Computed values

* As2 Cu2 U1 (space group P-3m1, trigonal): PBEsol+SOC net magnetization 0.3 μB/atom